Calculated properties

With PET-OMat-S (machine-learned potential), we obtain for Ca2RhCuGa [#44] (pressurized to 1.5 GPa) an atomic volume of 20.4 Å³/atom.